DFT results

compound	system	theory	remark	¹¹⁵In C_Q [MHz]	electric field gradient asymmetry parameter
a-InGaZnO4 at a low density of 5.24 g/cm³	In atom (with a share of the trapped electrons; neighbours O at 2.13, 2.22 and 2.32 Å; nearest metal Zn at 2.65 Å; 1.7 Å from the defect) at an O vacancy (charge 0; the missing O was bonded to 1 In and 2 Zn; nearest metals In at 1.7 Å, Zn at 1.7 Å, Zn at 2.9 Å, Ga at 3.1 Å and Ga at 3.3 Å)	HSE06 on r²SCAN geometries	such values missed their lab check, which had only other elements; a learned potential made the glass; the sign means little, as η is near 1	-460	0.93